MVS gives the Cu-Cd-Al compound Cu<sub>4</sub>CdAl (C2/m, no. 12) (at the lattice parameters of Cu<sub>4</sub>ZnAl) a density of states within about 0.2 eV of the Fermi level of 0.252 states/eV per atom.
r²SCAN gives the Hf-W-Mn compound HfWMn<sub>4</sub> (F-43m, no. 216) (+3% [111] uniaxial strain) a calculated band gap of 0.00 eV.